First-principles data

According to MACE-MPA-0 (machine-learned potential), intermetallic LaZr2CoIr [Cmcm, #63] has a shear modulus (Hill average) of 21.03 GPa, a Young's modulus (Hill average) of 59.03 GPa, a Poisson's ratio (Hill average) of 0.403, a longitudinal speed of sound in a polycrystal of 3.853 km/s, a transverse speed of sound in a polycrystal of 1.551 km/s and an elastic Debye temperature of 187.3 K.
According to PET-OMAD-S+D3(BJ) (machine-learned potential), Ag2HgSnSe2S2 [C2, #5] has a shear modulus (Hill average) of 11.76 GPa, a Young's modulus (Hill average) of 32.93 GPa, a highest zone-centre vibration of the computed cell of 331.8 cm⁻¹, an energy of mixing from Ag2HgSnS4 and Ag2HgSnSe4 in the I-42m structure of -1.384 meV/atom, a Poisson's ratio (Hill average) of 0.400 and a longitudinal speed of sound in a polycrystal of 3.318 km/s.
At the PET-OMat-S (machine-learned potential) level, nickel tantalum antimonide (Ni6TaSb) [Cmmm, #65] shows a shear modulus (Hill average) of 71.30 GPa, a Young's modulus (Hill average) of 190.1 GPa, a Poisson's ratio (Hill average) of 0.333, a longitudinal speed of sound in a polycrystal of 5.135 km/s, a transverse speed of sound in a polycrystal of 2.568 km/s and an elastic Debye temperature of 368.9 K.
According to MACE-MPA-0 (machine-learned potential), calcium niobium oxide (CaNbO3) [Imma, #74] has a shear modulus (Hill average) of 67.34 GPa, a Young's modulus (Hill average) of 179.8 GPa, a highest zone-centre vibration of the computed cell of 614.3 cm⁻¹, a Poisson's ratio (Hill average) of 0.335, a longitudinal speed of sound in a polycrystal of 7.581 km/s and a transverse speed of sound in a polycrystal of 3.776 km/s.
At the PET-MAD-S 1.6 (machine-learned potential) level, AgScSiSe4 [I-4] shows a shear modulus (Hill average) of 11.70 GPa, a Young's modulus (Hill average) of 31.14 GPa, an elastic constant C11 of 42.07 GPa, an elastic constant C12 of 30.18 GPa, an elastic constant C13 of 24.02 GPa and an elastic constant C33 of 38.06 GPa.
According to MACE-MPA-0 (machine-learned potential), potassium niobium sulfide (KNbS3) [R-3, #148] has a shear modulus (Hill average) of 9.47 GPa, a Young's modulus (Hill average) of 25.05 GPa, an elastic constant C11 of 58.05 GPa, an elastic constant C12 of 27.77 GPa, an elastic constant C13 of 6.21 GPa and an elastic constant C33 of 33.16 GPa.
According to PBEsol, Pb2GeS2Se [I4/mmm, #139] has a shear modulus (Hill average) of 28.62 GPa, a Young's modulus (Hill average) of 73.80 GPa, an elastic constant C11 of 103.2 GPa, an elastic constant C12 of 58.45 GPa and an elastic constant C13 of 16.53 GPa.
At the SevenNet-l3i5 (machine-learned potential) level, Ce2Co2Si3Ge3 [C2] shows a shear modulus (Hill average) of 40.21 GPa, a Young's modulus (Hill average) of 107.9 GPa, a highest zone-centre vibration of the computed cell of 436.8 cm⁻¹, an energy of mixing from CeCoGe3 and CeCoSi3 in the I4mm structure of 3.671 meV/atom, a Poisson's ratio (Hill average) of 0.342 and a longitudinal speed of sound in a polycrystal of 4.945 km/s.
At the MACE-MPA-0 (machine-learned potential) level, NbV2C2 [R-3m] shows a shear modulus (Hill average) of 112.5 GPa, a Young's modulus (Hill average) of 290.2 GPa, an elastic constant C11 of 420.2 GPa, an elastic constant C12 of 110.4 GPa, an elastic constant C13 of 151.4 GPa and an elastic constant C33 of 401.2 GPa.
According to PET-OMAD-S+D3(BJ) (machine-learned potential), In8PAs5Sb2 [R3m, #160] has a shear modulus (Hill average) of 22.99 GPa, a Young's modulus (Hill average) of 60.65 GPa, an elastic constant C11 of 90.91 GPa, an elastic constant C12 of 39.01 GPa, an elastic constant C13 of 35.38 GPa and an elastic constant C33 of 101.4 GPa.
At the PET-OMat-S (machine-learned potential) level, Sn3Si5 [P-43m] shows a shear modulus (Hill average) of 37.92 GPa, a Young's modulus (Hill average) of 94.13 GPa, an elastic constant C11 of 97.29 GPa, an elastic constant C12 of 42.29 GPa, an elastic constant C44 of 47.02 GPa and a Poisson's ratio (Hill average) of 0.241.
According to PET-OMat-S (machine-learned potential), palladium platinum nickel silicide (PdPtNiSi3) [R3m, #160] has a shear modulus (Hill average) of 28.06 GPa, a Young's modulus (Hill average) of 78.73 GPa, an elastic constant C11 of 166.7 GPa, an elastic constant C12 of 130.0 GPa, an elastic constant C13 of 104.4 GPa and an elastic constant C33 of 204.4 GPa.
At the PET-OMat-S (machine-learned potential) level, LaAuZnGa2 [I-4m2] shows a shear modulus (Hill average) of 33.56 GPa, a Young's modulus (Hill average) of 87.97 GPa, an elastic constant C11 of 122.6 GPa, an elastic constant C12 of 37.05 GPa, an elastic constant C13 of 67.43 GPa and an elastic constant C33 of 112.0 GPa.
According to PET-OMat-S (machine-learned potential), Ba6Te2S3Se [C2, #5] has a shear modulus (Hill average) of 20.15 GPa, a Young's modulus (Hill average) of 50.56 GPa, a Poisson's ratio (Hill average) of 0.255, a longitudinal speed of sound in a polycrystal of 3.652 km/s, a transverse speed of sound in a polycrystal of 2.095 km/s and an elastic Debye temperature of 206.4 K.
At the PBEsol level, intermetallic CaNi3Al2 [P6/mmm, #191] shows a shear modulus (Hill average) of 70.33 GPa, a Young's modulus (Hill average) of 175.3 GPa, an elastic constant C11 of 190.4 GPa, an elastic constant C12 of 57.48 GPa, an elastic constant C13 of 77.65 GPa and an elastic constant C33 of 242.4 GPa.
According to PET-OMat-S (machine-learned potential), RhNiIn2 [Fm-3m] has a shear modulus (Hill average) of 18.96 GPa, a Young's modulus (Hill average) of 54.22 GPa, an elastic constant C11 of 129.6 GPa, an elastic constant C12 of 127.1 GPa, an elastic constant C44 of 57.44 GPa and a Poisson's ratio (Hill average) of 0.429.
At the MACE-MPA-0 (machine-learned potential) level, AlScIn2N4 [Cmmm] shows a shear modulus (Hill average) of 106.4 GPa, a Young's modulus (Hill average) of 269.0 GPa, a Poisson's ratio (Hill average) of 0.264, a longitudinal speed of sound in a polycrystal of 7.175 km/s, a transverse speed of sound in a polycrystal of 4.064 km/s and an elastic Debye temperature of 595.7 K.
At the PET-OMat-S (machine-learned potential) level, NbTi3CN3 [P3m1, #156] shows a shear modulus (Hill average) of 135.8 GPa, a Young's modulus (Hill average) of 344.8 GPa, an elastic constant C11 of 460.0 GPa, an elastic constant C12 of 125.4 GPa, an elastic constant C13 of 107.1 GPa and an elastic constant C33 of 668.9 GPa.
At the SevenNet-l3i5 (machine-learned potential) level, intermetallic MgMn2Au3 [P4/mmm, #123] (remark: not the ground state; doubtful: it relaxed to a cell whose proportions differ from the given one's by over 8%) shows a shear modulus (Hill average) of 11.40 GPa, a Young's modulus (Hill average) of 32.85 GPa, an elastic constant C11 of 107.2 GPa, an elastic constant C12 of 106.0 GPa, an elastic constant C13 of 83.46 GPa and an elastic constant C33 of 92.59 GPa.
At the SevenNet-0 (machine-learned potential) level, intermetallic Nb3Rh2Pt [P4/mmm, #123] shows a shear modulus (Hill average) of 44.90 GPa, a Young's modulus (Hill average) of 126.4 GPa, an elastic constant C11 of 244.2 GPa, an elastic constant C12 of 203.6 GPa, an elastic constant C13 of 214.6 GPa and an elastic constant C33 of 352.3 GPa.
According to SG4, Na2Li2SrP2 [R-3m] has a shear modulus (Hill average) of 29.48 GPa, a Young's modulus (Hill average) of 69.84 GPa, an elastic constant C11 of 87.12 GPa, an elastic constant C12 of 17.69 GPa and an elastic constant C13 of 17.68 GPa.
At the MACE-MPA-0 (machine-learned potential) level, intermetallic CoNi3Ag2 [P2/m, #10] shows a shear modulus (Hill average) of 50.26 GPa, a Young's modulus (Hill average) of 133.9 GPa, a Poisson's ratio (Hill average) of 0.332, a longitudinal speed of sound in a polycrystal of 4.627 km/s, a transverse speed of sound in a polycrystal of 2.321 km/s and an elastic Debye temperature of 326.5 K.
At the EAM (force field) level, intermetallic TiPd4 [I4/m, #87] shows a shear modulus (Hill average) of 35.63 GPa, a Young's modulus (Hill average) of 99.09 GPa, an elastic constant C11 of 190.6 GPa, an elastic constant C12 of 125.4 GPa, an elastic constant C13 of 138.6 GPa and an elastic constant C33 of 173.1 GPa.
According to PET-OMAD-S (machine-learned potential), Hg8Se3Te5 [P3m1] has a shear modulus (Hill average) of 11.71 GPa, a Young's modulus (Hill average) of 32.22 GPa, an elastic constant C11 of 58.86 GPa, an elastic constant C12 of 38.68 GPa, an elastic constant C13 of 30.21 GPa and an elastic constant C33 of 71.89 GPa.